First-principles data

| Compound | Theory | Remark | Result |
|---|---|---|---|
| Pnnm FeP2(010) on R-3m CdCN2(01-12) | r2SCAN+rVV10 | - | work of separation 0.472 J m⁻²; shortest interfacial contact distance 1.70 angstrom; dipole potential step across the interface 1.12 eV |
| scandium oxybromide/hafnium diselenide heterobilayer | HSE06 with r2SCAN's spin-orbit shift | - | computed band gap of HfSe$_{2}$ 1.13 eV; computed band gap of ScOBr 4.83 eV |
| tetragonal barium hydride bromide (001)/orthorhombic Te$_{2}$SO$_{7}$ (110) interface, coincidence cell 3 | r2SCAN+rVV10 | - | work of separation 0.297 J m⁻²; shortest interfacial contact distance 2.82 angstrom; dipole potential step across the interface 0.267 eV |
| 1L phosphorene in contact with titanium disulfide | r2SCAN+rVV10 | - | work per unit area to rigidly separate the interface 0.323 J m⁻²; equilibrium interlayer distance d$_{eq}$ 3.25 angstrom; WF of the contact 5.89 eV; change in vacuum level upon adsorption of the 2D material -0.649 eV |
| Fm-3m Pt(111) on P42/mnm TaO2(100) | r2SCAN+rVV10 | - | work of separation 2.41 J m⁻²; shortest interfacial contact distance 2.67 angstrom; Φ(Pt) − Φ(TaO$_{2}$) 1.42 eV |
| cubic cobalt (111)/cubic LaPd$_{3}$ (110) interface, coincidence cell 3 | r2SCAN+rVV10 | - | work of separation 3.29 J m⁻²; shortest interfacial contact distance 2.49 angstrom; Φ(Co) − Φ(LaPd$_{3}$) 1.07 eV |
| hexagonal tungsten mononitride (0001)/tetragonal potassium tetrafluoroaluminate (001) interface, coincidence cell 2 | r2SCAN+rVV10 | this method failed a lab check: work of separation | work of separation 0.239 J m⁻² |
| orthorhombic dinickel silicide (101)/hexagonal boron nitride (0001) interface | r2SCAN+rVV10 | - | shortest interfacial contact distance 2.31 angstrom; dipole potential step across the interface 1.34 eV |